First-principles data

| Compound | Case | Method | Shortest Si–As bond length, q = +1 [angstrom] | Silicon displacement from the lattice site in the +1 charge state [angstrom] |
|---|---|---|---|---|
| zinc-blende AsGa | substitutional silicon impurity at the gallium site (Si(Ga)) | DD-RSH-CAM | 2.39 | 0.00 |